Simulation summary

Calculations on Ba2CuAgCd2S5 (Cm) with PET-OMAD-S+D3(BJ) (machine-learned potential) yield a transverse speed of sound in a polycrystal of 2.017 km/s and an elastic Debye temperature of 241.2 K. With DFT-PBEsol, we obtain for ScPO4 (P2/c) a transverse speed of sound in a polycrystal of 4.480 km/s and an elastic Debye temperature of 711.0 K. Calculations on Hf3Ru6In2Ga (Immm) with MACE-MPA-0 (machine-learned potential) yield a transverse speed of sound in a polycrystal of 2.806 km/s and an elastic Debye temperature of 366.9 K. With DFT-PBEsol, we obtain for Sc2CoNi5B4 (Cmmm) a transverse speed of sound in a polycrystal of 4.423 km/s and an elastic Debye temperature of 676.4 K. With DFT-PBEsol, we obtain for FeCo2Sn4 (I4/mmm) a transverse speed of sound in a polycrystal of 1.877 km/s and an elastic Debye temperature of 245.6 K. Calculations on NaLi2Zr3Rh3Sn3 (Imm2) with DFT-PBEsol yield a transverse speed of sound in a polycrystal of 2.917 km/s and an elastic Debye temperature of 377.6 K. Calculations on GaAlBiSb (Cc) with DFT-PBEsol yield a transverse speed of sound in a polycrystal of 2.096 km/s and an elastic Debye temperature of 222.6 K. With DFT-PBEsol, we obtain for SnPtS3Se (C2/m) a transverse speed of sound in a polycrystal of 2.120 km/s and an elastic Debye temperature of 247.5 K. Calculations on Zr2Zn2AlIn3 (Fmmm) with PET-OMat-S (machine-learned potential) yield a transverse speed of sound in a polycrystal of 2.653 km/s and an elastic Debye temperature of 325.0 K. With PET-OMAD-S (machine-learned potential), we obtain for Cs2KRbAg2Sb2 (Pm) a transverse speed of sound in a polycrystal of 1.357 km/s and an elastic Debye temperature of 134.0 K. Calculations on Ta2Nb2As5P3 (P1) with SevenNet-0 (machine-learned potential) yield a transverse speed of sound in a polycrystal of 2.289 km/s and an elastic Debye temperature of 294.3 K. Calculations on Zn3Zr2TiN6 (P31m) with PET-OMat-S+D3(BJ) (machine-learned potential) yield a transverse speed of sound in a polycrystal of 3.352 km/s and an elastic Debye temperature of 492.9 K. With DFT-HSE06, we obtain for LaHTeS (Pm) a transverse speed of sound in a polycrystal of 1.782 km/s and an elastic Debye temperature of 198.0 K. With EAM (force field), we obtain for ZrPd4Pt4 (Cm) a transverse speed of sound in a polycrystal of 1.564 km/s and an elastic Debye temperature of 210.8 K. With MACE-MPA-0 (machine-learned potential), we obtain for Ca5MgSe6 (Cm) a transverse speed of sound in a polycrystal of 1.435 km/s and an elastic Debye temperature of 148.8 K. Calculations on MgCd3SeTe2S (Pm) with MACE-MPA-0 (machine-learned potential) yield a transverse speed of sound in a polycrystal of 1.724 km/s and an elastic Debye temperature of 181.9 K. Calculations on Rb2LiTlI4 (P2/m) with DFT-PBEsol yield a transverse speed of sound in a polycrystal of 1.198 km/s and an elastic Debye temperature of 115.9 K. Calculations on InAl2As2Sb (Cm) with DFT-PBEsol yield a transverse speed of sound in a polycrystal of 2.569 km/s and an elastic Debye temperature of 285.8 K. With PET-MAD-S 1.6 (machine-learned potential), we obtain for La2CuAuZn4Ge2 (Amm2) a transverse speed of sound in a polycrystal of 2.003 km/s and an elastic Debye temperature of 248.9 K. Calculations on Cu3SbTeS3 (R3m) with SevenNet-0 (machine-learned potential) yield a transverse speed of sound in a polycrystal of 1.198 km/s and an elastic Debye temperature of 144.9 K. Calculations on CaCoSn (P4/nmm) with DFT-PBEsol yield a transverse speed of sound in a polycrystal of 2.297 km/s and an elastic Debye temperature of 273.9 K. With DFT-PBEsol, we obtain for LuAl2N3 (Imm2) a transverse speed of sound in a polycrystal of 3.275 km/s and an elastic Debye temperature of 474.8 K. With DFT-PBEsol, we obtain for In5GaP6 (P3m1) a transverse speed of sound in a polycrystal of 2.681 km/s and an elastic Debye temperature of 306.6 K. With PET-OMat-S (machine-learned potential), we obtain for V3CrMo (Cmcm) a transverse speed of sound in a polycrystal of 2.213 km/s and an elastic Debye temperature of 314.2 K. With DFT-PBEsol, we obtain for Ca4Cu4As2BiSb (Imm2) a transverse speed of sound in a polycrystal of 2.532 km/s and an elastic Debye temperature of 301.5 K. With PET-OMat-S (machine-learned potential), we obtain for Ga3Al2Bi4Sb (P1) a transverse speed of sound in a polycrystal of 1.902 km/s and an elastic Debye temperature of 195.9 K. Calculations on Al5P2As2Sb (Imm2) with DFT-r2SCAN yield a transverse speed of sound in a polycrystal of 3.623 km/s and an elastic Debye temperature of 421.1 K. Calculations on Pd6FeCoAg4 (I4/mmm) with EAM (force field) (remark: not the ground state) yield a transverse speed of sound in a polycrystal of 1.996 km/s and an elastic Debye temperature of 272.2 K. Calculations on Mg4CuAg3Al4 (P2/m) with EAM (force field) yield a transverse speed of sound in a polycrystal of 2.487 km/s and an elastic Debye temperature of 315.8 K. With DFT-PBEsol, we obtain for In4GaP3As2 (Imm2) a transverse speed of sound in a polycrystal of 2.526 km/s and an elastic Debye temperature of 285.4 K. Calculations on AgMgZnGaS4 (I-4) with SevenNet-0 (machine-learned potential) yield a transverse speed of sound in a polycrystal of 2.334 km/s and an elastic Debye temperature of 279.0 K. With DFT-PBEsol, we obtain for CsKMgSe2 (I-4m2) a transverse speed of sound in a polycrystal of 1.196 km/s and an elastic Debye temperature of 123.8 K.